Calculated properties

CMgSbSc₂ (No. 123) | BEEF-vdW | electronic density of states near the Fermi level (within about 0.2 eV) 0.411 states/eV per atom
AlFe₂Pt₂ (No. 12) | GGA-PBEsol | lowest zone-center optical phonon frequency (negative if imaginary) 112.5 cm⁻¹
MgZnGe2As4 (Pc) | HSE06 hybrid DFT | lattice parameter a 6.669 Å | lattice constant b 6.977 Å | cell length c 10.55 Å | density 4.662 g/cm³ | average nearest-neighbor distance 2.454 Å | conventional unit cell angle β 129.1 degrees
CsN₄RbV₂ (No. 216) | HSE12s | theoretical energy gap 1.44 eV
ordered AlSe₀.₅S₀.₅ (No. 160), fixed Ga₂SeS cell | GAM | theoretical lowest direct bandgap 2.492 eV
CoRh2Ni3Zn6 (Immm) | r2SCAN meta-GGA | density 9.495 g/cm³ | average nearest-neighbor distance 2.476 Å | lattice parameter a 4.093 Å | lattice constant b 5.798 Å | cell length c 12.28 Å | mean nearest-neighbour (NN) distance of rhodium for a coordination number of 8 2.531 Å
AlCuIrPd (No. 216), -1% [110] uniaxial strain | HSE06 hybrid DFT | theoretical energy gap 0.00 eV
AsCsKNa (No. 164) | HSE06 hybrid DFT | E_f -0.40 eV atom⁻¹
ZrTi2Ru (P4/mmm) | r2SCAN meta-GGA | ρph(300 K) in the ab plane 25.47 μΩ·cm | phonon-induced electrical resistivity in the c direction at room temperature 42.20 μΩ·cm | e-ph coupling constant 0.507 | electron mean free path at room temperature 3.680 nm
GaAlPSb (Pmm2) | r2SCAN meta-GGA | hole conductivity effective mass (directional harmonic mean) 0.196 m0
MgPd₂V (No. 123) | optB86b-vdW | electronic density of states near the Fermi level (within about 0.2 eV) 0.752 states/eV per atom
Al₂IrMg₄Pt (No. 187) | rev-vdW-DF2 | volume per atom 17.6 Å³ per atom